compound & symmetry & theory & energy above hull (E$_{hull}$) [meV/atom] & E$_{coh}$ [eV per atom] & mass per unit volume [g cm⁻³] \\
\hline
C44H26 & P-1 & r²SCAN+rVV10 & 141 & 5.69 & 1.43 \\